DFT results

DFT-r2SCAN predicts that cubic perovskite Rh₃YB has a ratio of absorption cross-section to particle volume for a small sphere suspended in water at wavelengths of 400 to 700 nm of 11 μm²/μm³ and a ratio of absorption cross-section to particle volume for a small sphere suspended in water at wavelengths of 700 to 1350 nm of 3.3 μm²/μm³.